When an N atom (bonded to 1 Si at 1.75 Å and 3 Ga at 1.93 to 2.02 Å; 0.8 Å into the Al0.25Ga0.75N from the interface at the N face (000-1) of Al0.25Ga0.75N) in a stack of Si3N4/Al0.25Ga0.75N (polar faces) is calculated with PBEsol ΔSCF on HSE06 geometries (remark: atoms' shifts narrowly missed their lab check; one small model of the interface), the N 1s core-level shift with respect to the mean binding energy in the Al0.25Ga0.75N interior is 0.59 eV, the initial-state contribution to the N 1s core-level shift relative to the mean line inside the Al0.25Ga0.75N is 0.52 eV and the core-hole screening contribution to the N 1s shift with respect to the average line in the interior of the Al0.25Ga0.75N is 0.07 eV.

We ran r2SCAN+rVV10 on tetragonal P42/nmc HfO2 with Al substituting 6.25% of the cation sites and charge-compensating vacancies on 1.56% of the O sites (lattice-matched to the polar phase's (111) plane under +3% biaxial strain, own minimum-energy orientation, cation disorder from a single Hf30Al2O63 SQS) (remark: the tetragonal cell is distorted, and is tetragonal only on average) and found that its density (ρ) is 9.908 g/cm³ and its ω_eff of the polar phonons is 215 cm-1.

We ran PBEsol + SOC + Landauer transport on the CsCl-type IrAl(110)/7.9 N atoms per nm²/CsCl-type IrAl(110) junction (bottom layer named first, in-plane close-packed directions parallel) (remark: the same calculation in r2SCAN missed its lab check on sharp joins of pure metals; an idealized interface; a lower structure may exist) and found that its ASR (area-specific resistance) is 8.15 fΩ m², its electron reflection coefficient R (mean) is 71.1 % and its Landauer conductance per unit cross-sectional area is 0.08715 ×10¹⁵ S/m².

We ran r²SCAN on regular Si–O bond near the interface between amorphous SiO2 and amorphous La2O3 on top of it (2.7 Å into the amorphous SiO2 from interface 1, total charge 0, reaction: Si-O + H2 → Si-H + H-O) (remark: one path at one site in one model; may include a change elsewhere in the stack; not checked against measurements) and found that its forward reaction barrier is 1.87 eV, its activation energy for the reverse reaction, E_a,r is 1.77 eV and its energy change of the reaction (products minus reactants) is 0.10 eV.

When Ga migration by the interstitial mechanism in monoclinic ZrO2 (P21/c) (path: the lowest for long-range travel along one line, charge +1) is calculated with HSE06 (remark: not checked against measurements), the diffusion barrier is 2.68 eV.

When the reaction Si(SiH3)4(g) → Si(SiH3)3* + SiH3* (dissociative adsorption) at two neighbouring rebonded atoms at a step's foot (bare Si and bare Si) on otherwise H-covered Si(001)-2×1 with rebonded SB steps (4.73 nm² cell) is calculated with rev-vdW-DF2//r2SCAN+rVV10 (remark: r2SCAN+rVV10 missed its lab check on barriers; a barrierless path may exist), the surface reaction barrier from the adsorbed reactant, E_act is 0.38 eV, the E_TS − E(separated reactants) is -0.36 eV, the backward reaction barrier is 2.52 eV and the overall energy barrier (largest rise from any state to a later one) is 0.38 eV.

We ran r2SCAN+rVV10 on Hf0.5Zr0.5O2 (Pca2₁) doped with Te at 12.5% of the cation sublattice (unstressed, disorder represented by a single Hf14Zr14Te4O64 quasirandom cell) (remark: not checked against measurements) and found that its mean electronic dielectric constant is 5.16.

We ran B3LYP-D4/C-PCM on the second transition state in the aqueous cleavage of the Si-C bond of Si(OSiH3)3-CH3 (a cluster model of a low-k organosilicate) by water (3 further explicit waters, in pure water, associative path; at this point: Si-C breaks and H transfer) and found that its length of the Si–C bond to the leaving group is 2.070 Å and its magnitude of the unstable-mode frequency is 1296 cm-1.

We ran LAK on r2SCAN geometries on an O atom (bonded to 2 In and 1 Ga; 3.51 Å from the defect) at an O vacancy holding two H (charge 0; as two H on metals; the missing O was bonded to 3 In and 1 Zn; nearest metals In at 1.8 Å, Zn at 2.0 Å, In at 2.2 Å, In at 2.6 Å and Ga at 3.5 Å) in a-InGaZnO4 (remark: such values missed their lab check; a learned potential made the glass; includes a lasting rearrangement of the glass) and found that its C_Q(¹⁷O) is 5.53 MHz.

When a complex of substitutional C on the O site and substitutional C on the Si site (C_O–C_Si) in quartz (SiO2) (P3221) (charge -1, spin 1/2, about C1 symmetry, nucleus: O with 2 Si at 1.60 to 1.63 Å, 2.84 Å from the atom with the most spin) is calculated with r2SCAN on HSE06 geometries (remark: this charge is never the stable one), the C_Q(¹⁷O) is -5.11 MHz and the net spin within the atom's Voronoi cell is 0.025 electrons.

When the Si–O bond-breaking step in the wet etching of SiO2 (modeled by the Si(OH)3-OSiH3 cluster) by aqueous HF with acetic acid (explicit solvation by 3 extra waters, 1 molar etchant in preassociated form, associative channel) is calculated with ωB97M-V/C-PCM//B3LYP-D4 (remark: this method missed its lab check; the change with temperature is unreliable), the base-10 logarithm of the per-bond Eyring rate in s⁻¹ at 80 °C and a pre-associated etchant concentration of 1 mol L⁻¹ is 3.1.

When a shorted HfO2-based FeCAP (Pca21 phase, (111) orientation) with Pt(111) electrodes (6 cation layers thick, fcc Pt strained to match the film, abrupt interfaces, single domain, polarization referenced to cubic fluorite) is calculated with LDA on r2SCAN+rVV10 geometries (remark: the same calculation in r2SCAN+rVV10 missed its lab check; an electrode reconstructed; includes any change in the interface's bonding), the n-type Schottky barrier for P away from the electrode relative to P toward it is -0.10 eV.

When the reaction MoO2Cl2 → MoO2Cl* + Cl* at a full inhibitor layer of butanal (bound by butanal → C4H7O* + ½ H2; 4.0 per nm²) on bare W(110) (1.48 nm² cell) is calculated with r2SCAN+rVV10 (remark: not checked against measurements), the energy of the transition state with respect to the separated reactants is -0.66 eV, the E_TS − E_IS, with the adsorbed state as initial state (IS) is 0.96 eV and the reaction energy from the separated reactants to the adsorbed products is -1.39 eV.

We ran r2SCAN+rVV10 on an O atom (bonded to C; one of 3 alike) of intact adsorbed W(CO)6 on bare (0001)-oriented ruthenium surface (adsorbed at an areal density of 0.99/nm²) (remark: at best metastable, as a reacted form is lower) and found that its d_O-C is 1.14 Å and its height relative to the topmost heavy atom of the surface before adsorption is 4.2 Å.

When a surface Si atom (bonded to 2 Si and 3 Ti, and to O of the adsorbate; 0.1 Å above the adsorbate-free surface's top heavy atom) beside reacted N2O (split into N2 (on Ti) and O (on Si and Ti)) on clean C54-TiSi2(001) slab (adsorbed at an areal density of 0.64/nm²) is calculated with RPBE ΔSCF on r2SCAN+rVV10 geometries (remark: its lab check passed, but had no case like this; the thin slab distorts; the surface is metastable, as it has a lower form; other products may be lower), the BE(Si 2p3/2) relative to the Fermi edge with single-line experimental calibration is 99.82 eV and the Si 2p3/2 core-level shift with respect to the substrate line is 0.74 eV.

We ran HSE06 on r2SCAN geometries on HfO2 (P21/c) (monoclinic baddeleyite phase, a < b < c, β = 100°, strained along the (100) normal, all other strain components zero) (remark: not checked against measurements; in r2SCAN an instability sets in before the peak) and found that its ideal strength under uniaxial strain (estimated at the r2SCAN peak strain) is 32.8 GPa.